DFT results

- CaIr2Sn2 in P4/nmm, no. 129, (110) facet, 4.4 Å thick film: hybrid DFT (HSE06) calculated band gap 0.00 eV
- Al2GeS in I-42d, no. 122, (110) facet, 3.9 Å thick film: EV93 E_vac − E_VBM 4.86 eV
- La6OsI10 in P-1, no. 2, neutral La monovacancy (V(La)) (site 2 of 3), 34-atom host supercell: N12-SX calculated largest Eg near the Fermi energy 1.018 eV, calculated energy gap between occupied and unoccupied states 0.798 eV, net spin magnetic moment per cell 1 Bohr magnetons, largest on-site spin moment 0.082 Bohr magnetons
- CaPd2SiP in I4mm, no. 107: DFT-PBEsol c33 206.8 GPa, c44 59.64 GPa, Hill-averaged Poisson ratio 0.333, longitudinal acoustic velocity (polycrystalline average) 5.463 km s⁻¹, transverse sound velocity vt of the polycrystalline aggregate 2.733 km s⁻¹, Debye characteristic temperature from elastic data 358.1 K
- Pt2AuCu2Pd3 in C2/m, no. 12: DFT (LDA) (remark: doubtful: it includes the strain energy of another functional's geometry) alloy formation enthalpy from the I4/mmm parent compounds Pt2AuCu5 and Pt2AuPd5 5.247 meV atom⁻¹
- SrZrSe3 in Pnma, no. 62, Br substituting for Se (Br(Se)) (next to 3 Zr), 1 out of 24: DFT-PBEsol calculated energy gap between occupied and unoccupied states 0.000 eV
- Ga2AlP2As in Pmm2, no. 25, neutral Ga monovacancy (V(Ga)) (site 4 of 4), 24-atom host supercell: hybrid DFT (HSE06) calculated largest Eg near the Fermi energy 1.371 eV, calculated energy gap between occupied and unoccupied states 0.000 eV
- V8AlGe2 in C2/m, no. 12: HISS calculated band gap 0.00 eV
- FeCo3Ge in Cmcm, no. 63, (001) facet, 7.9 Å thick film: HSE03 (remark: doubtful: it includes the strain energy of another functional's geometry) surface formation energy 1.84 J/m²
- Ag2GeS2Se in Cmc2_1, no. 36: PET-OMat-S (machine-learned potential) atomic volume 24.2 Å³/atom
- Cd2Zn4S3Se3 in P3m1, no. 156, neutral S interstitial (S(i)), 48-atom cell, chemical potentials of the pure elements: DFT-PBEsol E_f 1.50 eV
- CoAgAl2 in I-4m2, (100) surface, 11.0 Å film: vdW-DF-cx workfunction 4.13 eV
- Au2Zn3 in P-3m1, no. 164, Pd substituting for Au (Pd(Au)), 1 out of 18: rev-vdW-DF2 near-Fermi-level density of states (DOS, window half-width ≈ 0.4 eV) 0.340 states/eV per atom
- Co3Cu4 in R3, no. 146: EAM (force field) c44 51.42 GPa, highest Gamma-point phonon wavenumber of the calculated cell 275.2 1/cm, Hill-averaged Poisson ratio 0.300, longitudinal acoustic velocity (polycrystalline average) 4.867 km s⁻¹, transverse sound velocity vt of the polycrystalline aggregate 2.600 km s⁻¹, Debye characteristic temperature from elastic data 383.1 K
- Hf3RhCo2Al3, (10-10) film, about 12 Å thick (on the ordered crystal's own axes), with Zr for the outermost Hf: DFT-PBEsol average nearest-neighbor distance 2.514 Å, z_max − z_min of the atomic positions 10.53 Å, shortest interatomic distance between a substituted site and the remainder of the film 2.470 Å
- NiSn in P6/mmm, no. 191, (10-11) facet, 8.3 Å thick film: DFT (r2SCAN) average nearest-neighbor distance 2.504 Å, extent of the slab's atomic coordinates along the surface normal 8.383 Å, separation of the closest pair of atoms 2.455 Å
- ScCoNiGe2 in I-4m2, (100) surface, 5.7 Å film: hybrid DFT (HSE06) net magnetization 0.30 μ_B/atom
- La2Ti2O7 in C2/m, no. 12, neutral Ti monovacancy (V(Ti)), 33-atom cell, chemical potentials of the pure elements: DFT-PBEsol E_f 12.82 eV
- La2PdAl6 in P-3m1, no. 164: PET-OMAD-S (machine-learned potential) formation energy per atom -0.52 eV/atom
- BaAgCuSb2 in P4/nmm, no. 129, (100) facet, 9.4 Å thick film: TM (remark: doubtful: it includes the strain energy of another functional's geometry) surface formation energy 0.80 J/m²
- BeZn4S3Te2 in R3m, Ag substituting for Zn (site 3 of 4), 6.25% Ag: hybrid DFT (HSE06) (remark: doubtful: a missing or small moment may come from starting with too little spin, or none) net spin magnetic moment per cell 0.000 Bohr magnetons, largest on-site spin moment 0.000 Bohr magnetons
- BaScAsO5 in C2/c, no. 15: hybrid DFT (HSE06) calculated largest Eg near the Fermi energy 4.858 eV, calculated energy gap between occupied and unoccupied states 4.858 eV
- Cd5Hg2Se7 in P1, no. 1, neutral Hg interstitial (Hg(i)), 28-atom host supercell: hybrid DFT (HSE06) calculated largest Eg near the Fermi energy 0.495 eV, calculated energy gap between occupied and unoccupied states 0.495 eV
- Sr6ZnBi2 in P-62m, no. 189, (10-10) facet, 7.6 Å thick film: BEEF-vdW (remark: doubtful) near-Fermi-level density of states (DOS, window half-width ≈ 0.2 eV) 0.540 states/eV per atom
- HfCrCo in Amm2, Mn substituting for Co (next to 2 Co, 4 Cr and 6 Hf), 1 in 12: hybrid DFT (HSE06) substitutional energy 1.34 eV
- ZrPd4Zn5 in P4/mmm, no. 123: DFT (r2SCAN) atomic volume 14.8 Å³/atom
- HfPdNiAl in P-6m2, no. 187, neutral Al-on-Pd antisite defect (Al(Pd)), 32-atom cell, chemical potentials of the pure elements: optB88-vdW (remark: doubtful: it includes the strain energy of another functional's geometry) E_f 0.87 eV
- MoP2 in Cmc2_1, no. 36, Au substituting for Mo (Au(Mo)), 1 out of 12: DFT-PBEsol substitutional energy 3.98 eV
- Hf2PdZnGe2 in Pmc2_1, no. 26, Al substituting for Zn (Al(Zn)), 1 out of 4: hybrid DFT (HSE06) substitutional energy -0.34 eV
- Sr3CaHf4O12 in Pm, Sc substituting for Hf (site 2 of 2), 1 in 8: hybrid DFT (HSE06) calculated largest Eg near the Fermi energy 5.493 eV, calculated energy gap between occupied and unoccupied states 0.310 eV, net spin magnetic moment per cell 1 Bohr magnetons, largest on-site spin moment 0.317 Bohr magnetons
- ordered Cs0.4Li0.6At in C2/m, no. 12, (010) facet, 7.2 Å thick film: DFT (r2SCAN) electron affinity χ 1.82 eV
- Ca5S4Se in C2/m: MACE-MPA-0+D3(BJ) (machine-learned potential) formation energy per atom -2.29 eV/atom